First-principles data

* CoY2La2 (space group C2/m): r2SCAN meta-GGA m(Co) 0.10 μ_B